formula	space group	system	functional	remark	highest phonon wavenumber at q = 0 (without LO–TO splitting) [cm-1]
MgZrRu4	F-43m	+1% biaxial strain in the (001) plane	r2SCAN meta-GGA	without LO-TO splitting	308
Cu3In2	P-3m1	-	DFT (PBEsol)	without LO-TO splitting	203
PbSi6C	P-42m	-	GFN1-xTB (tight binding)	without LO-TO splitting	434
Tl2SnMg2Te4	C2/m	-	DFT (PBEsol)	without LO-TO splitting	271
Heusler Co2FeSn	Fm-3m	-	DFT (PBEsol)	without LO-TO splitting	237
Ti4C5	I4/m, tetragonal	-	GFN1-xTB (tight binding)	without LO-TO splitting	512
La2YAlO6	R-3, rhombohedral	-	r2SCAN meta-GGA	without LO-TO splitting	693
CuIn3As2S2	P-4m2, tetragonal	-	DFT (PBEsol)	without LO-TO splitting	293